Simulation summary

With r2SCAN+rVV10, we obtain for CsSi2O3N (P6322) a crystallographic density Dx of 3.87 g/cm3, a signed distance to the hull of all other phases (positive above) of 78 meV per atom and a crystal binding energy relative to isolated atoms of 5.79 eV atom⁻¹.

With r2SCAN, we obtain for tetragonal As₂InLiSr (#119) a crystallographic density Dx of 5.02 g/cm3, a signed distance to the hull of all other phases (positive above) of 21 meV per atom and a crystal binding energy relative to isolated atoms of 3.19 eV atom⁻¹.

With rev-vdW-DF2, we obtain for hexagonal F₂HY (#194) a crystallographic density Dx of 4.14 g/cm3.

Calculations on trigonal RuSn₂Zr₆ (#164) with r2SCAN yield a crystallographic density Dx of 7.46 g/cm3, a signed distance to the hull of all other phases (positive above) of 276 meV per atom, a crystal binding energy relative to isolated atoms of 5.48 eV atom⁻¹ and a density of states at the Fermi level of 1.06 per eV per atom.

With PBE, we obtain for orthorhombic Cu₃S₂Se₂Sn (#31) a crystallographic density Dx of 5.17 g/cm3, a signed distance to the hull of all other phases (positive above) of -4 meV per atom, a crystal binding energy relative to isolated atoms of 3.44 eV atom⁻¹ and a density of states at the Fermi level of 0.46 per eV per atom.

With PBE, we obtain for tetragonal I₄InNa (#82) a crystallographic density Dx of 3.29 g/cm3, a signed distance to the hull of all other phases (positive above) of 12 meV per atom and a crystal binding energy relative to isolated atoms of 2.22 eV atom⁻¹.

Calculations on SrTc2As2 (I4/mmm) with r2SCAN+rVV10 yield a crystallographic density Dx of 7.09 g/cm3, a crystal binding energy relative to isolated atoms of 4.84 eV atom⁻¹ and a density of states at the Fermi level of 0.576 per eV per atom.

Calculations on orthorhombic MgMn₃Te₄ (#51) with r2SCAN+rVV10 yield a crystallographic density Dx of 5.91 g/cm3 and a signed distance to the hull of all other phases (positive above) of 13 meV per atom.

With optB86b-vdW, we obtain for Li2Pd (Fm-3m) a crystallographic density Dx of 3.78 g/cm3 and a density of states at the Fermi level of 0.159 per eV per atom.

Calculations on orthorhombic BBa₂Ir₂Pt₂ (#44) with r2SCAN yield a crystallographic density Dx of 12.19 g/cm3, a crystal binding energy relative to isolated atoms of 5.68 eV atom⁻¹ and a density of states at the Fermi level of 0.50 per eV per atom.

With r2SCAN, we obtain for rhombohedral Hg₂NiO₆W (#146) a crystallographic density Dx of 8.60 g/cm3, a signed distance to the hull of all other phases (positive above) of 182 meV per atom and a crystal binding energy relative to isolated atoms of 4.23 eV atom⁻¹.

Calculations on TlI (P63/mmc) with r2SCAN+rVV10 yield a crystallographic density Dx of 5.24 g/cm3, a signed distance to the hull of all other phases (positive above) of 134 meV per atom and a crystal binding energy relative to isolated atoms of 2.49 eV atom⁻¹. In experiments on TlI (Cmcm), the cohesive energy is 2.1 eV per atom. In experiments on TlI (yellow rhombic, Cmcm), the density is 7.1 g/cm³.

With r2SCAN, we obtain for tetragonal Bi₂O₄Pb₂Te (#139) a crystallographic density Dx of 9.13 g/cm3, a signed distance to the hull of all other phases (positive above) of 19 meV per atom and a crystal binding energy relative to isolated atoms of 3.73 eV atom⁻¹.

Calculations on Ba2FeSnO6 (I4mm) with r2SCAN yield a crystallographic density Dx of 6.77 g/cm3 and a crystal binding energy relative to isolated atoms of 5.21 eV atom⁻¹.

With r2SCAN, we obtain for rhombohedral AgCs₂F (#166) a crystallographic density Dx of 4.37 g/cm3, a signed distance to the hull of all other phases (positive above) of 136 meV per atom and a crystal binding energy relative to isolated atoms of 2.57 eV atom⁻¹.

Calculations on tetragonal CoMnSb (#131) with r2SCAN yield a crystallographic density Dx of 7.73 g/cm3, a signed distance to the hull of all other phases (positive above) of 106 meV per atom, a crystal binding energy relative to isolated atoms of 3.58 eV atom⁻¹ and a density of states at the Fermi level of 0.50 per eV per atom.

Calculations on monoclinic Rb₂SnTe₃ (#12) with r2SCAN yield a crystallographic density Dx of 4.08 g/cm3, a signed distance to the hull of all other phases (positive above) of 11 meV per atom and a crystal binding energy relative to isolated atoms of 2.77 eV atom⁻¹.

With PBE, we obtain for orthorhombic CsI (#38) a crystallographic density Dx of 0.92 g/cm3, a signed distance to the hull of all other phases (positive above) of 151 meV per atom and a crystal binding energy relative to isolated atoms of 2.44 eV atom⁻¹. As measured, CsI (Pm-3m) has a density of 4.5 g/cm³ (Na-activated phosphor) and a cohesive energy of 126.5 kcal/mol.

With r2SCAN, we obtain for CeTiB4 (Cmmm) a crystallographic density Dx of 5.85 g/cm3, a signed distance to the hull of all other phases (positive above) of 116 meV per atom, a crystal binding energy relative to isolated atoms of 6.29 eV atom⁻¹ and a density of states at the Fermi level of 0.35 per eV per atom.

Calculations on orthorhombic O₆OsScSr₂ (#36) with r2SCAN yield a crystallographic density Dx of 6.58 g/cm3, a signed distance to the hull of all other phases (positive above) of 27 meV per atom and a crystal binding energy relative to isolated atoms of 6.04 eV atom⁻¹.

Calculations on orthorhombic Ag₃Al₂Mg (#71) with r2SCAN yield a crystallographic density Dx of 6.70 g/cm3, a signed distance to the hull of all other phases (positive above) of 31 meV per atom, a crystal binding energy relative to isolated atoms of 3.01 eV atom⁻¹ and a density of states at the Fermi level of 0.19 per eV per atom.

With r2SCAN, we obtain for monoclinic F₆MgSn₂ (#14) a crystallographic density Dx of 4.25 g/cm3 and a crystal binding energy relative to isolated atoms of 4.35 eV atom⁻¹.

Calculations on triclinic Cu₂O₅Si₂ (#2) with r2SCAN yield a crystallographic density Dx of 3.28 g/cm3, a signed distance to the hull of all other phases (positive above) of 97 meV per atom and a crystal binding energy relative to isolated atoms of 5.57 eV atom⁻¹.

Calculations on monoclinic BaGeO₂ (#15) with r2SCAN yield a crystallographic density Dx of 4.72 g/cm3, a signed distance to the hull of all other phases (positive above) of 204 meV per atom and a crystal binding energy relative to isolated atoms of 5.07 eV atom⁻¹.

Calculations on Y2Cu6Be11 (R-3m) with PBE yield a crystallographic density Dx of 5.07 g/cm3, a signed distance to the hull of all other phases (positive above) of 27 meV per atom, a crystal binding energy relative to isolated atoms of 3.88 eV atom⁻¹ and a density of states at the Fermi level of 0.28 per eV per atom.

With r2SCAN+rVV10, we obtain for orthorhombic Al₂O₄Pb (#40) a crystallographic density Dx of 5.55 g/cm3, a signed distance to the hull of all other phases (positive above) of 40 meV per atom and a crystal binding energy relative to isolated atoms of 5.87 eV atom⁻¹. When Al2O4Pb (P21) is measured, the density is 5640 kg/m³.

With r2SCAN, we obtain for TiNi4As2 (P42/mnm) a crystallographic density Dx of 8.12 g/cm3, a signed distance to the hull of all other phases (positive above) of 42 meV per atom, a crystal binding energy relative to isolated atoms of 4.58 eV atom⁻¹ and a density of states at the Fermi level of 0.70 per eV per atom.

Calculations on hexagonal P₄Ru₆Sc (#187) with r2SCAN yield a crystallographic density Dx of 8.58 g/cm3, a signed distance to the hull of all other phases (positive above) of -5 meV per atom, a crystal binding energy relative to isolated atoms of 5.82 eV atom⁻¹ and a density of states at the Fermi level of 0.38 per eV per atom.

Calculations on tetragonal Cd₂GeSe₄ (#82) with r2SCAN+rVV10 yield a crystallographic density Dx of 5.51 g/cm3, a signed distance to the hull of all other phases (positive above) of -4 meV per atom and a crystal binding energy relative to isolated atoms of 3.06 eV atom⁻¹.

Calculations on tetragonal NbPd₂Zn (#123) with r2SCAN yield a crystallographic density Dx of 10.27 g/cm3, a signed distance to the hull of all other phases (positive above) of 5 meV per atom, a crystal binding energy relative to isolated atoms of 4.49 eV atom⁻¹ and a density of states at the Fermi level of 0.47 per eV per atom.

Calculations on Ca3As2 (P-4m2) with r2SCAN+rVV10 yield a crystallographic density Dx of 2.72 g/cm3, a signed distance to the hull of all other phases (positive above) of 225 meV per atom and a crystal binding energy relative to isolated atoms of 3.71 eV atom⁻¹. Experiment gives Ca3As2 (phase not stated) a density of 3.031 g/cm³ (298 K).

With r2SCAN+D4, we obtain for monoclinic FHS (#4) a crystallographic density Dx of 2.35 g/cm3 and a signed distance to the hull of all other phases (positive above) of 413 meV per atom.